Computed values

## Pd_S in free-standing monolayer 2H-WS2
HSE results
remark: a charge is only barely stable
stable defect charge q (EF = midgap): 0.00 e
most positive stable charge state: 0.00 e
lowest stable charge state: -1 e

## adatom of Mo on free-standing monolayer MoS2 (2H) under 2% biaxial compression
HSE results
remark: a charge is only barely stable
stable defect charge q (EF = midgap): 1 e
most positive stable charge state: 1 e
lowest stable charge state: -1 e

## freestanding monolayer 2H-WSe2 with CN at the Se site
r2SCAN+rVV10 results
stable defect charge q (EF = midgap): 0.00 e